With GGA-PBE, we obtain for Li2AgH3 (C2/m, no. 12) a mass density of 3.805 g/cm3, a ⟨dNN⟩ of 2.060 angstrom, a cell parameter a of 5.123 angstrom, a unit-cell parameter b of 8.839 angstrom, a unit-cell parameter c of 5.110 angstrom and a conventional-cell β of 109.7 °.